DFT results

B32 LiAl by PBE+D4 => density of states within about 0.2 eV of the Fermi level 0.174 states/eV per atom, mean Fermi velocity 5.494 10⁵ m/s
TaV (Pm-3m) by DFT-PBEsol => density of states within about 0.2 eV of the Fermi level 1.691 states/eV per atom, mean Fermi velocity 4.305 10⁵ m/s, Drude plasma energy (mean over directions) 8.386 eV, resistivity times mean free path, ρλ (mean over directions) 3.772 10⁻¹⁶ Ω m²
θ-TaN (P-6m2), +0.75% uniaxial strain along [1-100] by DFT-PBEsol => density of states within about 0.2 eV of the Fermi level 0.035 states/eV per atom, energy relative to the unstrained cell 1.065 meV/atom, uniaxial stress, positive in tension 4.314 GPa
ReGa2 (P63/mmc) by DFT-r2SCAN => density of states within about 0.2 eV of the Fermi level 0.331 states/eV per atom, Drude plasma energy (mean over directions) 3.665 eV, Drude plasma energy (in the basal plane) 3.867 eV, Drude plasma energy (along c) 3.222 eV, resistivity times mean free path, ρλ (mean over directions) 18.13 10⁻¹⁶ Ω m², resistivity times mean free path, ρλ (in the basal plane) 17.02 10⁻¹⁶ Ω m²
Cu2Sb (P4/nmm) by DFT-PBE => density of states within about 0.2 eV of the Fermi level 0.315 states/eV per atom
rock-salt SnAs by WC => density of states within about 0.2 eV of the Fermi level 0.320 states/eV per atom, mean Fermi velocity 14.82 10⁵ m/s
TiN (Fm-3m), on the lattice of HfN by revPBE => density of states within about 0.2 eV of the Fermi level 0.554 states/eV per atom, mean Fermi velocity 5.710 10⁵ m/s
TiTaZrAl5 (P4/mmm) by DFT-r2SCAN => density of states within about 0.2 eV of the Fermi level 0.384 states/eV per atom
fluorite-type AuGa2, keeping the PtGa2 lattice by DFT-PBEsol => density of states within about 0.2 eV of the Fermi level 0.269 states/eV per atom, mean Fermi velocity 11.71 10⁵ m/s, shear modulus (Hill average) 17.76 GPa, Young's modulus (Hill average) 51.01 GPa, elastic constant C11 147.6 GPa, elastic constant C12 126.5 GPa
ScMg (Pm-3m), keeping the ScAg lattice by DFT (LDA) => density of states within about 0.2 eV of the Fermi level 1.159 states/eV per atom, mean Fermi velocity 2.890 10⁵ m/s, shear modulus (Hill average) 31.70 GPa, Young's modulus (Hill average) 85.16 GPa, elastic constant C11 103.3 GPa, elastic constant C12 84.36 GPa
body-centered cubic Ta by DFT-r2SCAN => density of states within about 0.2 eV of the Fermi level 1.263 states/eV per atom, mean Fermi velocity 6.130 10⁵ m/s
C15 HfW2 (Fd-3m), uniaxial strain ∥ [111]: +1% by DFT-r2SCAN => density of states within about 0.2 eV of the Fermi level 0.387 states/eV per atom, energy relative to the unstrained cell 1.603 meV/atom, uniaxial stress, positive in tension 2.867 GPa